First-principles data

- a single Ag adatom on TiN(111), with a full layer of O in the places of the next N: RPBE (remark: the same calculation in r2SCAN+rVV10 missed its lab check on barriers; an idealized termination) hopping barrier along the easiest diffusion direction 0.031 eV
- [Co(H2O)6]³⁺(aq) + C3H4N2(aq) ⇌ [Co(C3H4N2)(H2O)5]³⁺(aq) + H2O, ligand, in any protonation state: pyrazole: LC-ωPBE-D3(BJ)/SMD//B3LYP-D4 with no outer waters (remark: the same calculation in ωB97M-V/SMD missed its lab check; the method's mean absolute error on like measurements is 8.8 log units) log K for binding at 25 °C 9.0